First-principles data

Q: What does HSE give for the (Hf_Al–S_N) defect complex in wurtzite aluminium nitride (charge +1, spin 1/2, about Cs symmetry, nucleus: Al with 4 N at 1.86 to 1.90 Å, 3.23 Å from the atom with the most spin, mean of 2 alike) (remark: the isotropic part lacks core polarization)?
A: The isotropic hyperfine parameter a for ²⁷Al is 4.66 MHz and the b(²⁷Al) = (A∥ − A_iso)/2 is 0.84 MHz.

Task: estimate the PBEsol on HSE06 geometries result for the (V_Al–H_i) defect complex in theta-aluminum(III) oxide (charge 0, spin 1, on the Al site with 4 O at a mean 1.77 Å, about C1 symmetry, nucleus: Al with 6 O at 1.85 to 2.02 Å, 1.9 Å from the atom with the most spin, mean of 2 alike) (remark: the isotropic part lacks core polarization).
Answer: isotropic hyperfine parameter a for ²⁷Al -11.8 MHz and b(²⁷Al) = (A∥ − A_iso)/2 0.50 MHz